{"formula": "LaCuIn", "sg": "P31m", "case": "Sn_In center, 1 in 9", "xc": "PET-MAD-S 1.6 (machine-learned potential)", "substitutional energy [eV]": -0.25}
{"formula": "gurimite (Ba3V2O8)", "case": "Lu_V center, 1 in 4", "xc": "PBEsol", "substitutional energy [eV]": 4.87}
{"formula": "CaYPt4Sn2", "sg": "P-6m2", "case": "Au_Pt center (next to 3 Ca, 4 Pt, 3 Sn and 1 Y), 1 in 16", "xc": "PBEsol", "substitutional energy [eV]": 0.31}
{"formula": "Mg2SnGeN4", "sg": "Pmn21", "case": "Pb_Sn center, 1 in 4", "xc": "HSE06", "substitutional energy [eV]": 1.98}
{"formula": "Ti2Pt", "sg": "I4/mmm", "case": "Co substituting for Pt, 1 in 9", "xc": "PBEsol", "substitutional energy [eV]": 1.34}
{"formula": "Nb3Au2", "sg": "I4/mmm", "case": "Mo_Au center, 1 in 10", "xc": "PET-OMat-S (machine-learned potential)", "substitutional energy [eV]": 1.18}
{"formula": "L21 ZrAu2In", "case": "Pt_Au center, 1 in 16", "xc": "r²SCAN", "remark": "doubtful", "substitutional energy [eV]": -1.00}
{"formula": "chalcopyrite ZnSiAs2", "case": "Au_Zn center, 1 in 16", "xc": "SOGGA", "remark": "doubtful: it includes the strain energy of another functional's geometry", "substitutional energy [eV]": 1.18}
{"formula": "stannite Cu2HgGeS4", "sg": "I-42m", "case": "Pd substituting for Hg, 1 in 4", "xc": "SevenNet-l3i5 (machine-learned potential)", "substitutional energy [eV]": 0.20}
{"formula": "Hg2Zn4STe5", "sg": "P1", "case": "Al_Zn center (site 4 of 4), 1 in 12", "xc": "LDA", "remark": "doubtful: it includes the strain energy of another functional's geometry", "substitutional energy [eV]": 0.42}
{"formula": "Mg3Pt4Zn", "sg": "C2/m", "case": "In_Mg center (next to 8 Pt and 4 Zn), 1 in 12", "xc": "BEEF-vdW", "remark": "doubtful: it includes the strain energy of another functional's geometry", "substitutional energy [eV]": 1.03}
{"formula": "Mg4IrCu", "sg": "I422", "case": "Cd_Mg center, 1 in 32", "xc": "PBEsol", "substitutional energy [eV]": 0.20}
{"formula": "LaYO3", "sg": "P-6m2", "case": "Zr_La center, 1 in 6", "xc": "HSE06", "substitutional energy [eV]": 0.58}
{"formula": "CdHgSSe", "sg": "Pm", "case": "Au_Cd center (site 1 of 2), 1 in 8", "xc": "SevenNet-0 (machine-learned potential)", "substitutional energy [eV]": 1.31}
{"formula": "Cs2CaCd2Te4", "sg": "P-1", "case": "Rb_Cs center, 1 in 8", "xc": "MACE-MPA-0 (machine-learned potential)", "substitutional energy [eV]": 0.13}
{"formula": "InGaN2", "sg": "Cm", "case": "C_N center (site 8 of 8), 1 in 16", "xc": "r²SCAN+rVV10", "substitutional energy [eV]": 3.36}
{"formula": "Sn4S3Se5", "sg": "P3m1", "case": "As substituting for Se (site 2 of 5), 1 in 15", "xc": "optB88-vdW", "remark": "doubtful: it includes the strain energy of another functional's geometry", "substitutional energy [eV]": 1.54}
{"formula": "BaPdAgSb2", "sg": "Cmme", "case": "Sn_Sb center (4-fold site), 1 in 12", "xc": "PBEsol", "substitutional energy [eV]": 0.08}
{"formula": "Ta2Nb3CN4", "sg": "P-6m2", "case": "Zr_Nb center (site 2 of 2), 1 in 12", "xc": "mBEEF", "substitutional energy [eV]": -0.26}
{"formula": "AuTlS2", "sg": "P4/mbm", "case": "Ag_Au center, 1 in 8", "xc": "HSE06", "remark": "doubtful: it includes the strain energy of another functional's geometry", "substitutional energy [eV]": 0.81}
{"formula": "HfTiS2Se2", "sg": "C2/m", "case": "N_S center, 1 in 12", "xc": "r²SCAN", "remark": "doubtful: it includes the strain energy of another functional's geometry", "substitutional energy [eV]": 1.19}
{"formula": "HfPt2S3Se3", "sg": "P3m1", "case": "Bi substituting for Se (site 2 of 3), 1 in 12", "xc": "HSE06+D3(BJ)", "remark": "doubtful: it includes the strain energy of another functional's geometry", "substitutional energy [eV]": 2.81}
{"formula": "In4AlPAs4", "sg": "I-4m2", "case": "Zn substituting for In (next to 2 As and 2 P), 1 in 12", "xc": "r²SCAN+rVV10", "substitutional energy [eV]": 0.78}
{"formula": "Sn2Ge3S2Se3", "sg": "Cm", "case": "Li_Ge center (site 1 of 3), 1 in 9", "xc": "LDA", "remark": "doubtful: it includes the strain energy of another functional's geometry", "substitutional energy [eV]": -1.71}